DFT results

Within HSE06 hybrid DFT, ZrIn2Zn in I4/mmm is found to have a theoretical bandgap of 0.00 eV.